Compound & Symmetry & Theory & net magnetic moment μ [Bohr magnetons per atom] \\
\hline
Ti$_4$Re$_3$Ni & No. 123 & r2SCAN & 0.00 \\